Simulation summary

We ran HSE06+D3(BJ) on an O dangling bond (backed by two Hf) with F in place of the O near the interface of amorphous HfO2 on monolayer WS2 (1.2 Å deep in a-HfO2, measured from interface 1) (remark: one site in one model; not checked against measurements) and found that its passivation reaction energy (negative if exothermic) exchanging atoms with F2 molecules and O2 molecules (Fermi level at mid-gap of monolayer WS2) is -2.05 eV.